First-principles data

Crystal & Symmetry & Case & Method & N(E) within ~0.4 eV of EF [states/eV per atom] \\
\hline
Mg₁₅Y & P-6m2 & - & MS-PBEl & 0.466 \\
ScCu4ZnAl2 & P4/mmm & - & PBEsol & 0.384 \\
NbNiSi & Imma & neutral Nb vacancy, 36-atom cell & LDA & 0.672 \\
ZrCuSiAs & P4/nmm & - & PBEsol & 0.224 \\